{"compound": "monoclinic Ti2WTaC4", "space_group": "C2/m", "method": "PET-OMat-S (machine-learned potential)", "average volume per atom [Å³/atom]": 11}
{"compound": "orthorhombic Al3Cu3MoNb", "space_group": "Pmm2", "system": "-2.4% uniaxial strain along [001]", "method": "PBEsol", "average volume per atom [Å³/atom]": 14}
{"compound": "orthorhombic InCo2Sr2", "space_group": "Immm", "system": "spins ferromagnetic", "method": "r2SCAN", "average volume per atom [Å³/atom]": 25}
{"compound": "trigonal Al2Fe3Si", "space_group": "P-3m1", "system": "+2% biaxial strain in the (0001) plane", "method": "SevenNet-l3i5 (machine-learned potential)", "average volume per atom [Å³/atom]": 12}